HgZn₁₅Ge₁₅Sb₃₂Po (P4̄, No. 81) was studied in HSEsol, where its magnetic moment equals 0.00 Bohr magnetons per atom. Within r²SCANh, VMnFeSi (F-43m) is found to have a magnetic moment of 0.00 Bohr magnetons per atom.